Simulation summary

With DFT (r2SCAN), we obtain for Ti6BeTe2 [#189] a bulk modulus K of 119 GPa.
Calculations on YRh3B2 [#191] with r2SCAN+rVV10 yield a volume per atom of 13.0 Å3/atom.
Calculations on brownmillerite-type Sr2MnGaO5 with DFT (r2SCAN) yield a net magnetization of 0.00 μB per atom.
Calculations on Bi5Ru2O12 [#12] with r2SCAN+rVV10 yield a volume per atom of 14.2 Å3/atom.
Calculations on YSi3 [#139] with DFT (r2SCAN) yield a modulus of rigidity of 54 GPa and an elastic modulus (E) of 135 GPa.
Calculations on Mg5SeS4 [R-3m] with hybrid DFT (HSE06) yield a theoretical Eg (direct) of 3.89 eV.
Calculations on Mn16GeSi15O48 [#1] with r2SCAN+U yield a formation enthalpy of -2.66 eV atom⁻¹.
With the study of doping limits (r2SCAN+rVV10, against HSE06's band edges), we obtain for In4Se3S [P63mc] an n-type doping limit below the CBM of -0.72 eV and a p-type Fermi level limit above Ev of -0.14 eV.
With DFT (r2SCAN), we obtain for Hf2MnAl3 [#166] a volume per atom of 16.9 Å3/atom.
With DFT (r2SCAN), we obtain for Gd2ZrO5 [#62] (remark: with most of the surface rearranged) a mean specific surface energy of the Wulff polyhedron of 0.88 J/m², a percentage of total facet area from the dominant form in the equilibrium morphology of 55 %, a flatness of the minimum-surface-energy crystal shape of 1.156, a degree of elongation of the equilibrium particle shape of 1.03, a sphericity of the equilibrium crystal shape of 0.86 and a ΔEf (5 nm particle) of -3.587 eV atom⁻¹.
With DFT (r2SCAN), we obtain for Ba8La15TiO32 [#12] a formation enthalpy of -3.37 eV atom⁻¹.
With DFT (r2SCAN), we obtain for HfAl2Ge [#119] a net magnetization of 0.00 μB per atom.
Calculations on CeSiO [Cmcm] with DFT (r2SCAN) yield a D_calc of 5.67 g/cm^3, a formation energy ΔEcp relative to the most competing phases of 52 meV/atom, a cohesive energy (E_coh) of 6.05 eV atom⁻¹ and a DOS at the Fermi level of 0.73 per eV per atom.
Calculations on Cu2HgSiTe4 [#111] with r2SCAN+rVV10 yield a volume per atom of 27.6 Å3/atom.
Calculations on CrTe8Se7O32 [#1] with hybrid DFT (HSE06) yield a theoretical band gap Eg of 3.36 eV.
Experimentally, MgSO4 (Cmcm) has a density of 2.93 g/cm³. Experimentally, MgSO4 (phase not stated) has a cohesive energy of 2708.1 kJ/mol (298 K). Calculations on β-MgSO4 with DFT (r2SCAN) yield a D_calc of 2.93 g/cm^3, a formation energy ΔEcp relative to the most competing phases of 5 meV/atom and a cohesive energy (E_coh) of 4.79 eV atom⁻¹.